LuYLa2O6 (space group Pm, no. 6), ε = -3% along [001], all other strain components zero / DFT (PBE) / computed smallest direct gap 4.350 eV